Calculated properties

## (1 0 0) Co$_2$NiCu surface (I$\bar{4}$m2, #119), film 7.0 angstroms in thickness
DFT-HSE06 results
N(E) within ~0.2 eV of E$_F$: 0.150 states/eV per atom
spin polarization near E$_F$: 14.13 %
largest on-site spin moment: 2.197 μ_B

## (1 1 0) ZrTiPdIn surface (P4mm, #99), film 12.8 angstroms in thickness
WC results
N(E) within ~0.2 eV of E$_F$: 1.025 states/eV per atom